PET-OMat-S (machine-learned potential) run on stannite ZnCu2SiTe4, (110) plane strained biaxially by +3% finished: strain-induced change in total energy = 14.64 meV per atom, average in-plane normal stress (+ tensile, − compressive) = 2.730 GPa